Nb₆Ag₃Hg (Amm2) was studied in PBEsol, where its formation energy per atom equals 0.06 eV per atom.